DFT results

According to DFT-r2SCAN, an O atom (of a hydroxyl; neighbours In at 2.07 Å (which has 5 O), In at 2.14 Å (6 O); H at 0.976 Å; 0.98 Å from the defect) at interstitial H (charge +1; as a hydroxyl; nearest metals In at 2.6 Å, Ga at 2.6 Å, In at 2.8 Å, In at 3.1 Å and In at 3.1 Å) in a-In–Ga–Zn–O with cation ratio In:Ga:Zn = 3:2:1 (remark: such values missed their lab check; a learned potential made the glass; includes a lasting rearrangement of the glass; the sign means little, as η is near 1) has a C_Q(¹⁷O) of -5.97 MHz and an EFG asymmetry parameter η of 0.99.

According to ωB97M-V/SMD//B3LYP-D4, the third transition state in the aqueous cleavage of the Si-O bond of SiF3-OSiF3 (a cluster model of SiO2) by F⁻ (3 further explicit waters, etchant at 1 mol/L, associative path; at this point: Si-O breaks and 3 H transfers) has a Si(central)–O(leaving) Wiberg index of 0.30, a central Si atomic charge (IAO) of 1.99 e and a charge of the departing O atom in the intrinsic atomic orbital basis of -0.91 e.

At the DFT-r2SCAN level, (10-10) cleavage with Ga replacing Al atoms at the fracture plane in aluminum nitride (AlN) in P6_3mc, hexagonal (hexagonal wurtzite, gallium at 1.62 atoms per nm² or 1 per 4 primitive cells in the plane, uncharged cell, split between atomic planes 1.79 Å apart exposing Al and N on both surfaces, Ga on the relaxed free surface after separation) (remark: may depend on the slab's thickness; may be a surface state) shows an ionisation potential of the surface with Ga (vacuum level minus highest occupied level) of 5.84 eV.

At the r2SCAN on HSE06 geometries level, the O-vacancy pair (O_i–V_Si) in silicon (Si) (charge +1, spin 1/2, about C2v symmetry, nucleus: Si with 4 Si at 2.33 to 2.38 Å, 2.33 Å from the atom with the most spin, mean of 2 alike) (remark: the isotropic part lacks core polarization) shows a ²⁹Si isotropic hyperfine coupling constant of 6.74 MHz and an anisotropic HF interaction constant b for ²⁹Si (defined by A∥ = a + 2b) of 0.86 MHz.